{"formula": "Ti4IrPt3Ge4", "sg": "P-43m", "xc": "r2SCAN", "density [g/cm3]": 9.96, "formation energy with respect to competing phases [meV/atom]": 8, "cohesive energy [eV/atom]": 5.79, "N(E_F) [per eV per atom]": 0.67}
{"formula": "calcium lanthanum germanide (CaLaGe₃)", "sg": "Cmcm", "xc": "r2SCAN", "density [g/cm3]": 5.45, "formation energy with respect to competing phases [meV/atom]": 29, "cohesive energy [eV/atom]": 4.27, "N(E_F) [per eV per atom]": 0.50}
{"formula": "zirconium telluride (Zr₁₀Te₁₁)", "sg": "P3m1", "case": "no spin", "xc": "r2SCAN", "density [g/cm3]": 7.23, "cohesive energy [eV/atom]": 4.89, "N(E_F) [per eV per atom]": 0.398}
{"formula": "titanium tungsten carbide (TiWC₂)", "sg": "R3m", "xc": "PBEsol", "density [g/cm3]": 10.49, "formation energy with respect to competing phases [meV/atom]": 38, "N(E_F) [per eV per atom]": 0.05}
{"formula": "magnesium zinc oxide (Mg₄Zn₃O₇)", "sg": "C2/m", "xc": "r2SCAN", "density [g/cm3]": 5.07, "formation energy with respect to competing phases [meV/atom]": 39, "cohesive energy [eV/atom]": 4.59}
{"formula": "BaSn₂TeSe₂", "sg": "P-3m1", "xc": "r2SCAN+rVV10", "density [g/cm3]": 5.76, "formation energy with respect to competing phases [meV/atom]": 83, "cohesive energy [eV/atom]": 3.83}
{"formula": "CuCd2InSe4", "sg": "I-42m", "xc": "r2SCAN+rVV10", "density [g/cm3]": 5.69, "formation energy with respect to competing phases [meV/atom]": 8, "cohesive energy [eV/atom]": 3.15}
{"formula": "ordered In₀.₅Al₁.₅O₃", "sg": "Pna2₁", "xc": "r2SCAN", "density [g/cm3]": 4.81, "formation energy with respect to competing phases [meV/atom]": 44, "cohesive energy [eV/atom]": 5.92}
{"formula": "Nd28C2O41", "sg": "P3", "xc": "r2SCAN", "density [g/cm3]": 7.08, "formation energy with respect to competing phases [meV/atom]": 46}
{"formula": "CsZr₃CoP₂Se₂", "sg": "P3m1", "case": "no spin", "xc": "r2SCAN", "density [g/cm3]": 5.97, "cohesive energy [eV/atom]": 5.24, "N(E_F) [per eV per atom]": 0.157}
{"formula": "RuIr2Zn9", "sg": "P63/mmc", "xc": "r2SCAN", "density [g/cm3]": 10.96, "formation energy with respect to competing phases [meV/atom]": 43, "cohesive energy [eV/atom]": 3.02, "N(E_F) [per eV per atom]": 0.39}
{"formula": "potassium gold titanium telluride (K₂Au₂TiTe₄)", "sg": "P4₂/mcm", "xc": "r2SCAN+rVV10", "density [g/cm3]": 6.11, "formation energy with respect to competing phases [meV/atom]": 3, "cohesive energy [eV/atom]": 3.47}